First-principles data

1. monoclinic WMoTaZrSi8 (P2): PET-OMAD-S (machine-learned potential) V/N 14 Å^3/atom
2. trigonal Sn3ZrS8 (P-3m1): r2SCAN+D3(BJ) V/N 23 Å^3/atom